Calculated properties

| compound | space group | case | theory | remark | result |
|---|---|---|---|---|---|
| Al1 Cu1 Se4 Sn1 | I-4 | - | hybrid DFT (HSE06) | - | lowest Γ-point phonon frequency excluding acoustic modes (imaginary reported as negative) 64.81 1/cm |
| Cu2 Ni1 W1 | P4/mmm | on the lattice of WRu2Ni | DFT (r2SCAN) | - | lowest Γ-point phonon frequency excluding acoustic modes (imaginary reported as negative) 109.8 1/cm |
| β-platinum dioxide | - | -4.5% uniaxial strain along [001] | WC | - | lowest Γ-point phonon frequency excluding acoustic modes (imaginary reported as negative) 175.7 1/cm |
| Ag2 Mg1 Pt3 | P-3m1 | - | PET-OMat-S (machine-learned potential) | - | lowest Γ-point phonon frequency excluding acoustic modes (imaginary reported as negative) 58.15 1/cm |
| cadmium germanium phosphide (CdGeP2) | I-42d | on the lattice of CdGeAs2 | DFT (r2SCAN) | - | lowest Γ-point phonon frequency excluding acoustic modes (imaginary reported as negative) 67.20 1/cm |
| VPd3Au2 | Cmmm | - | DFT (PBEsol) | not the ground state | lowest Γ-point phonon frequency excluding acoustic modes (imaginary reported as negative) 92.46 1/cm |
| Ca2 S1 Se2 Sn1 | Imm2 | - | MACE-MPA-0 (machine-learned potential) | - | lowest Γ-point phonon frequency excluding acoustic modes (imaginary reported as negative) 33.90 1/cm |
| Br2 Co1 F2 K2 | C2/m | - | hybrid DFT (HSE06) | - | lowest Γ-point phonon frequency excluding acoustic modes (imaginary reported as negative) 64.48 1/cm |
| Hf2Ta2Al3 | P6/mmm | - | DFT (PBEsol) | - | lowest Γ-point phonon frequency excluding acoustic modes (imaginary reported as negative) 85.10 1/cm; phonon contribution to the basal-plane electrical resistivity at 300 K 53.77 μΩ-cm; electronic mean free path at T = 300 K 3.461 nm |
| 1T-HfSe2 | P-3m1 | -1.6% uniaxial strain along [11-20] | r2SCAN+D3(BJ) | - | lowest Γ-point phonon frequency excluding acoustic modes (imaginary reported as negative) 105.2 1/cm |
| Cd2 Se1 Te1 | I-42d | - | DFT (PBEsol) | - | lowest Γ-point phonon frequency excluding acoustic modes (imaginary reported as negative) 37.02 1/cm |
| H6 Mg2 Sr1 | P4/mmm | - | PBE0 | - | lowest Γ-point phonon frequency excluding acoustic modes (imaginary reported as negative) 164.4 1/cm |
| Au1 Bi1 Ca2 | Fm-3m | -2.25% biaxial strain in the (001) plane | DFT (r2SCAN) | - | lowest Γ-point phonon frequency excluding acoustic modes (imaginary reported as negative) 33.94 1/cm |
| Be2 S1 Se1 | P-4m2 | +2% biaxial strain in the (100) plane | DFT (PBEsol) | - | lowest Γ-point phonon frequency excluding acoustic modes (imaginary reported as negative) 180.1 1/cm; directionally averaged lattice thermal conductivity κL at 300 K 66.94 W/m·K; basal-plane (⊥ c) lattice thermal conductivity at T = 300 K 72.84 W/m·K; c-axis lattice thermal conductivity at 300 K 55.15 W/m·K; κl,avg (300 K, no isotope scattering) 86.78 W/m·K |
| Na2 Ni1 O2 Se2 Sr2 | I4/mmm | - | DFT (r2SCAN) | doubtful | lowest Γ-point phonon frequency excluding acoustic modes (imaginary reported as negative) -29.76 1/cm |
| Al2 In1 N3 | Imm2 | +2.4% biaxial strain in the (001) plane | DFT (PBEsol) | - | lowest Γ-point phonon frequency excluding acoustic modes (imaginary reported as negative) 172.3 1/cm; directionally averaged lattice thermal conductivity κL at 300 K 70.21 W/m·K; κl,avg (300 K, no isotope scattering) 70.50 W/m·K |
| AlTaO4 | Cmmm | - | hybrid DFT (HSE06) | - | lowest Γ-point phonon frequency excluding acoustic modes (imaginary reported as negative) 111.6 1/cm |
| Cu1 W4 | I4/mmm | - | MACE-MPA-0 (machine-learned potential) | - | lowest Γ-point phonon frequency excluding acoustic modes (imaginary reported as negative) 73.79 1/cm |
| As2 Ge2 Hf1 Zr1 | P4mm | - | hybrid DFT (HSE06) | - | lowest Γ-point phonon frequency excluding acoustic modes (imaginary reported as negative) 84.47 1/cm |
| Mg2 Se1 Te3 Zn2 | P-4m2 | - | hybrid DFT (HSE06) | - | lowest Γ-point phonon frequency excluding acoustic modes (imaginary reported as negative) 43.79 1/cm |
| Al2 As4 Ga3 P1 | R3m | -0.8% uniaxial strain along [11-20] | DFT (PBEsol) | - | lowest Γ-point phonon frequency excluding acoustic modes (imaginary reported as negative) 45.09 1/cm |
| Al3 Ni1 Ru2 | P4/mmm | on the lattice of Ru2RhAl3 | PET-OMat-S (machine-learned potential) | - | lowest Γ-point phonon frequency excluding acoustic modes (imaginary reported as negative) 115.7 1/cm |
| Bi4 Se3 | R-3m | - | rVV10 | - | lowest Γ-point phonon frequency excluding acoustic modes (imaginary reported as negative) 15.68 1/cm |
| In2SnS | R-3m | - | PET-MAD-S 1.6 (machine-learned potential) | - | lowest Γ-point phonon frequency excluding acoustic modes (imaginary reported as negative) 68.15 1/cm |